Computed values

Q: What does optB88-vdW//rev-vdW-DF2 give for the reaction AlCl* → Al* + Cl* on Al-terminated Al3Ti(110) (remark: the same calculation in rev-vdW-DF2 missed its lab check)?
A: The transition-state energy relative to the adsorbed reactant is 0.67 eV and the E_a,app (from the gas-phase reactant) is -1.30 eV.

Task: estimate the optB88-vdW//rev-vdW-DF2 result for the elementary step SiH2Cl* → SiHCl* + H* over the silicon-terminated (021) facet of C49-phase TiSi2 (axis convention a < c < b) (remark: the same calculation in rev-vdW-DF2 missed its lab check; the barrier may be too low, as DFT didn't follow the whole path).
Answer: transition-state energy relative to the adsorbed reactant 0.55 eV

Q: What does r²SCAN+rVV10//rev-vdW-DF2 give for the Al–C2H5 scission step Al[MeC(NMe)2](C2H5)* → Al[MeC(NMe)2]* + C2H5* on CoAl(110) (Al/Co-terminated) (Me-amd: N,N'-dimethylacetamidinate) (remark: the same calculation in rev-vdW-DF2 missed its lab check; the slab's lower magnetic state isn't used)?
A: The transition-state energy relative to the adsorbed reactant is 0.24 eV.

Q: What does rev-vdW-DF2 give for CH2NH_ads → CHNH_ads + H_ads on aluminum-terminated Al3Ta(110) (remark: this method missed its lab check)?
A: The transition-state energy relative to the adsorbed reactant is 1.04 eV and the E_a,app (from the gas-phase reactant) is -0.54 eV.

Q: What does RPBE//rev-vdW-DF2 give for the reaction SiH2* → SiH* + H* on Mo(110)?
A: The transition-state energy relative to the adsorbed reactant is 0.16 eV.

Q: What does rev-vdW-DF2 give for W(CO)2* → W(CO)* + CO* on Si-terminated tetragonal WSi2(112) (remark: this method missed its lab check)?
A: The transition-state energy relative to the adsorbed reactant is 1.37 eV.

Q: What does optB88-vdW//rev-vdW-DF2 give for the elementary step RhF3* → RhF2* + F* on the Si-terminated (011) surface of MnP-type RhSi (axes b < a < c) (remark: the same calculation in rev-vdW-DF2 missed its lab check; a reactant or product has no intact minimum; further bonds break past the saddle)?
A: The transition-state energy relative to the adsorbed reactant is 0.04 eV.

Task: estimate the r²SCAN+rVV10//rev-vdW-DF2 result for the reaction MoCpN* → MoN* + (Cp)* on Mo/N-terminated β-Mo2N(001) (remark: the same calculation in rev-vdW-DF2 missed its lab check; DFT didn't follow the whole path).
Answer: transition-state energy relative to the adsorbed reactant 1.01 eV

Task: estimate the r²SCAN+rVV10//rev-vdW-DF2 result for the surface reaction Al(CH3CH(CH2)CH3)(acac)(ads) → Al(acac)(ads) + CH3CH(CH2)CH3(ads) on the Al/Rh termination of RhAl(110) (acac: acetylacetonate) (remark: the same calculation in rev-vdW-DF2 missed its lab check).
Answer: transition-state energy relative to the adsorbed reactant 0.97 eV

Task: estimate the rev-vdW-DF2 result for the reaction SiBrI* → SiBr* + I* on Si-terminated hexagonal MoSi2(10-11) (remark: this method missed its lab check; the surface itself rearranges; the saddle has no imaginary mode on a rigid slab; the barrier may be too low, as DFT didn't follow the whole path).
Answer: transition-state energy relative to the adsorbed reactant 0.33 eV

Q: What does r²SCAN+rVV10//rev-vdW-DF2 give for the elementary step *Al(N(CH3)2) → *Al + *N(CH3)2 on the Al termination of RuAl(100) (remark: the same calculation in rev-vdW-DF2 missed its lab check)?
A: The transition-state energy relative to the adsorbed reactant is 1.13 eV.

Task: estimate the rev-vdW-DF2 result for the fragmentation of adsorbed CH2CNCH2 into CH2CN and CH2 adspecies on Si-terminated NiSi2(111) (remark: this method missed its lab check).
Answer: transition-state energy relative to the adsorbed reactant 0.99 eV

Task: estimate the r²SCAN+rVV10//rev-vdW-DF2 result for WO2(CH3)Cl* → WO2Cl* + CH3* on W(110) (remark: the same calculation in rev-vdW-DF2 missed its lab check; an earlier saddle may be higher; the saddle is mainly another motion than the bond's breaking).
Answer: transition-state energy relative to the adsorbed reactant 0.45 eV

Task: estimate the r²SCAN+rVV10//rev-vdW-DF2 result for the reaction CNH2* → NH2* + C* on Rh(111) (remark: the same calculation in rev-vdW-DF2 missed its lab check; the slab's lower magnetic state isn't used).
Answer: transition-state energy relative to the adsorbed reactant 1.77 eV

Q: What does rev-vdW-DF2 give for the reaction Si2H6* → SiH3SiH2* + H* on Si-terminated CoSi2(111) precovered with 16.1 Si per nm² (1.12 nm² cell) (remark: this method missed its lab check on clean surfaces' barriers)?
A: The transition-state energy relative to the adsorbed reactant is 0.57 eV, the reverse activation energy relative to the separately adsorbed products is 1.50 eV and the E_a,app (from the gas-phase reactant) is 0.22 eV.

Task: estimate the optB88-vdW//rev-vdW-DF2 result for Me-amd* + BH* formation from BHN(C(CH3)(NCH3))(CH3)* on a (0001)-oriented Ru surface (Me-amd: N,N'-dimethylacetamidinate) (remark: the same calculation in rev-vdW-DF2 missed its lab check).
Answer: transition-state energy relative to the adsorbed reactant 1.00 eV

Q: What does rev-vdW-DF2 give for the reaction Al(hfac)(CH3)* → Al(hfac)* + CH3* on Cu(111) (hfac: hexafluoroacetylacetonate) (remark: this method missed its lab check)?
A: The transition-state energy relative to the adsorbed reactant is 0.91 eV.

Task: estimate the r²SCAN+rVV10//rev-vdW-DF2 result for the reaction CH2OH* → CHOH* + H* on Si-terminated PtSi(011) (axes b < a < c) (remark: the same calculation in rev-vdW-DF2 missed its lab check; the barrier may be too low, as DFT didn't follow the whole path).
Answer: transition-state energy relative to the adsorbed reactant 1.36 eV

Task: estimate the optB88-vdW//rev-vdW-DF2 result for the reaction Co(iPr-amd)* → Co(CH3CH(CH3)NC(CH3)NC(CH3)CH3)* + H* on Co/Si-terminated CoSi(100) (iPr-amd: N,N'-diisopropylacetamidinate) (remark: the same calculation in rev-vdW-DF2 missed its lab check; the barrier may be too low, as DFT didn't follow the whole path).
Answer: transition-state energy relative to the adsorbed reactant 1.22 eV

Task: estimate the optB88-vdW//rev-vdW-DF2 result for the reaction cyclo[C(C)CCHCHCH]* → CHCHCHC(C)C* on Ni/Si-terminated NiSi(111) (remark: the same calculation in rev-vdW-DF2 missed its lab check; the surface itself rearranges).
Answer: transition-state energy relative to the adsorbed reactant 1.73 eV

Task: estimate the rev-vdW-DF2 result for the dissociation of adsorbed HCO into adsorbed CO and H on Co(0001) (remark: this method missed its lab check; the saddle is mainly another motion than the bond's breaking).
Answer: transition-state energy relative to the adsorbed reactant 0.18 eV

Q: What does r²SCAN+rVV10//rev-vdW-DF2 give for the reaction CH3NCH* → CH3N* + CH* on Si-terminated NbSi2(10-12) (remark: the same calculation in rev-vdW-DF2 missed its lab check)?
A: The transition-state energy relative to the adsorbed reactant is 0.68 eV.

Task: estimate the rev-vdW-DF2 result for dissociation of adsorbed CH2NH2 into adsorbed CH2NH and an adsorbed H atom on Ni-terminated δ-Ni2Si(100) (axes b < a < c) (remark: this method missed its lab check).
Answer: transition-state energy relative to the adsorbed reactant 1.10 eV

Q: What does RPBE//rev-vdW-DF2 give for SiBrN(CH3)2_ads → SiN(CH3)2_ads + Br_ads on silicon-terminated Mo3Si(110) (remark: the top lies below the separated reactants or products)?
A: The transition-state energy relative to the adsorbed reactant is 0.23 eV.

Q: What does r²SCAN+rVV10//rev-vdW-DF2 give for CH3N(C)CH2CH2N(CH2)CH3* dissociation to CH3N(C)CH2CH2N(CH)CH3* + H* on the NiAl(110) surface exposing both Al and Ni (remark: the same calculation in rev-vdW-DF2 missed its lab check)?
A: The transition-state energy relative to the adsorbed reactant is 0.71 eV.

Q: What does RPBE//rev-vdW-DF2 give for the reaction Ti(N(CH3)2)2N* → Ti(N(CH3)2)2* + N* on N/Ti-terminated TiN(100) (remark: the program warned about an electronic state)?
A: The transition-state energy relative to the adsorbed reactant is 3.17 eV.

Q: What does r²SCAN+rVV10//rev-vdW-DF2 give for the reaction Si3H8* → SiH3SiH2SiH2* + H* on Si-terminated TiSi(210) (axes b < c < a) (remark: the same calculation in rev-vdW-DF2 missed its lab check; an adsorbate has partly split; it probably has a faster way to split)?
A: The transition-state energy relative to the adsorbed reactant is 0.17 eV.

Q: What does optB88-vdW//rev-vdW-DF2 give for the dissociation of Al(N(CH3)2)Cl* into AlCl* and N(CH3)2* on Al/Ir-terminated IrAl(110) (remark: the same calculation in rev-vdW-DF2 missed its lab check)?
A: The transition-state energy relative to the adsorbed reactant is 0.91 eV.

Task: estimate the rev-vdW-DF2 result for Si(CH3)2* → SiCH3* + CH3* on Ir(111) (remark: this method missed its lab check).
Answer: transition-state energy relative to the adsorbed reactant 0.21 eV

Q: What does optB88-vdW//rev-vdW-DF2 give for the reaction Al(CH3CH(CH2)CH3)(hfac)* → Al(CH3CH(CH2)CH3)* + hfac* on Al-terminated θ-CuAl2(001) (hfac: hexafluoroacetylacetonate) (remark: the same calculation in rev-vdW-DF2 missed its lab check; the barrier may be too low, as DFT didn't follow the whole path)?
A: The transition-state energy relative to the adsorbed reactant is 1.37 eV.

Task: estimate the optB88-vdW//rev-vdW-DF2 result for SiHCl* ⟶ SiCl* + H* at the Si-terminated (011) facet of IrSi (lattice constants b < a < c) (remark: the same calculation in rev-vdW-DF2 missed its lab check; the saddle has no imaginary mode on a rigid slab).
Answer: transition-state energy relative to the adsorbed reactant 0.35 eV

Task: estimate the rev-vdW-DF2 result for the dissociation of adsorbed COOH into adsorbed CO2 and H on Ni(111) (remark: this method missed its lab check).
Answer: transition-state energy relative to the adsorbed reactant 0.93 eV